DFT results

When trigonal GeBiSb$_3$S$_7$ (#156) is calculated with DFT (r2SCAN) (remark: doubtful), the direction-averaged hole mass m$_h$ (harmonic mean) is 0.705 m0.
When HfSi3O8 (C2/m) is calculated with rSCAN, the direction-averaged hole mass m$_h$ (harmonic mean) is 1.512 m0.
When rhombohedral MgHgS$_2$ (#160) is calculated with DFT (PBE), the direction-averaged hole mass m$_h$ (harmonic mean) is 0.312 m0.
We ran DFT (PBEsol) on trigonal Cu$_3$In$_2$AlO$_6$ (#164) (remark: doubtful) and found that its direction-averaged hole mass m$_h$ (harmonic mean) is 2.295 m0.
When GeSi4 (R3m) (-1.5% uniaxial strain along [11-20]) is calculated with DFT (PBEsol) (remark: doubtful: the gap is so narrow that the bands may be inverted), the direction-averaged hole mass m$_h$ (harmonic mean) is 0.189 m0.
We ran DFT (PBE) on trigonal Ga$_5$AlP$_6$ (#156) (+1% strain along [1$\bar{1}$00], no Poisson relaxation) and found that its direction-averaged hole mass m$_h$ (harmonic mean) is 0.261 m0, its energy relative to the unstrained structure is 0.889 meV atom⁻¹ and its σ (uniaxial, tension positive) is 1.508 GPa.
When trigonal Ga$_4$TeSe$_3$ (#156) (+1% equibiaxial strain in (0001)) is calculated with r2SCAN+rVV10, the direction-averaged hole mass m$_h$ (harmonic mean) is 0.176 m0.
We ran DFT (PBEsol) on antiperovskite Sr$_3$NBi (remark: doubtful: the gap is so narrow that the bands may be inverted) and found that its direction-averaged hole mass m$_h$ (harmonic mean) is 0.123 m0.
We ran PBE+U on cubic K$_2$AgFeF$_6$ (#225) (uniaxial strain ∥ [111]: +1%) (remark: not the ground state; doubtful) and found that its direction-averaged hole mass m$_h$ (harmonic mean) is 1.713 m0.
When tetragonal Ba$_2$ScNbO$_6$ (#123) (-2% equibiaxial strain in (001)) is calculated with optB88-vdW (remark: doubtful), the direction-averaged hole mass m$_h$ (harmonic mean) is 1.645 m0.
We ran DFT (r2SCAN) on tetragonal Cd$_2$CrMoO$_8$ (#119) (remark: doubtful) and found that its direction-averaged hole mass m$_h$ (harmonic mean) is 3.573 m0.
When cubic YAl$_3$N$_4$ (#221) is calculated with DFT (r2SCAN), the direction-averaged hole mass m$_h$ (harmonic mean) is 0.437 m0.